DFT results

| Formula | Space group | Functional | Result |
|---|---|---|---|
| Ga₂AgLa₄ | R3̄m | r²SCAN | magnetization M 0.14 Bohr magnetons per atom |
| ZrCuYS₄ | Imma | r²SCAN | effective hole mass parallel to a 0.29 m_0; effective hole mass along the crystallographic c axis 0.82 m_0; effective mass of holes in the b direction 1.9 m_0 |